Computed values

Within HSE06 on r²SCAN geometries, a Zn atom (bonded to 4 O; 3.23 Å from the defect) at interstitial H (charge -1; as a hydroxyl; nearest metals Zn at 2.4 Å, Ga at 2.6 Å, In at 2.6 Å, In at 2.7 Å and Ga at 2.9 Å) in amorphous InGaZnO4 of low density (5.24 g/cm³) (remark: such values missed their lab check; a learned potential made the glass; metals trap two of the electrons, and in HSE06 such forms are almost never as stable as charge +1) is found to have a quadrupole coupling C_Q of ⁶⁷Zn of -13.4 MHz.